First-principles data

cubic ordered Al0.75In0.25Sb (P-43m) / DFT-HSE06 (remark: doubtful: it includes the strain energy of another functional's geometry) / formation energy referenced to the F-43m phases of AlSb and InSb 6.253 meV atom⁻¹